Calculated properties

According to DFT-PBEsol, ZnTa4GeC2 [P-6m2] has a phonon-limited resistivity at 300 K of 53.6 μΩ cm. According to DFT (r2SCAN), SnIn2S [I-42d] ((001)-plane biaxial strain: +1.5%) has a lowest optical phonon at the zone centre (negative if imaginary) of 43.43 cm⁻¹. According to DFT-PBEsol, Zn2CuPd [P4/mmm] has a density of states within about 0.2 eV of the Fermi level of 0.350 states/eV per atom and a mean Fermi velocity of 8.537 10⁵ m/s. At the DFT-PBEsol level, Tl2MgCaBr3Cl3 [P1] shows a mean electron effective mass of 0.47 m_e. According to hybrid DFT (HSE06), SnVGe2 [Pmc21] (on the lattice of SnSiGe2) has a density of states within about 0.2 eV of the Fermi level of 0.437 states/eV per atom, a spin polarisation near the Fermi level of -38.95 % and a largest spin moment on one atom of 2.183 μB. At the DFT-PBEsol level, GaInOSe2 [Cc] shows a mean distance from the O site to its 2 nearest neighbours of 1.894 Å. According to SOGGA11, TaAs [I4_1md] (uniaxial [001] strain of +1.5%, laterally clamped) has a computed band gap of 0.00 eV. At the MS0 level, ScRbO2 [P6_3/mmc] (+1% [1-100] uniaxial strain) shows a computed band gap of 4.13 eV.